Calculated properties

formula & space group & system & method & result \\
\hline
Ru2Ir3B3 & P-6m2 & - & r2SCAN & density 14.92 g/cm³; energy above competing phases 44 meV/atom; cohesive energy 6.77 eV/atom; states at Fermi level 0.42 per eV per atom \\
Ta2Te2O11 & P-1 & - & HSE06 & calculated least direct gap 2.28 eV \\
(20-3)-oriented monoclinic ordered CaGa0.5Al1.5O4 surface & Pm & - & r2SCAN & surface energy 1.26 J/m² \\
triclinic K12BaY13BiS25 & P1 & point defect V_S (q = 0), S-rich limit & r2SCAN & formation energy 5.18 eV \\